DFT results

We ran PBE bands corrected to HSE06 with PBE electron-phonon scattering, in an energy-diffusion equation on a 20-micron film of diamond-structure carbon containing 2 × 10¹⁵ dopants per cm³ and found that its field for an electron ionization rate of 10⁴ cm⁻¹ is 5.22 MV/cm.